First-principles data

crystal & space group & case & functional & surface energy [J/m2] \\
\hline
RhZn2Ga & P63/mmc & (0001) surface, 7.9 Å film & GGA-PBEsol & 1.2 \\